| crystal | symmetry | system | method | remark | result |
|---|---|---|---|---|---|
| NiPSe3 | C2/m | +3.6% biaxial strain in the (001) plane, other dimensions held | LDA | not the ground state | magnetization M 0.24 μ_B/atom |
| NbZr4Zn3 | P4/mmm | - | PET-OMat-S (machine-learned potential) | - | minimum optical phonon frequency ω_min at the Γ point (imaginary modes negative) 69.06 1/cm |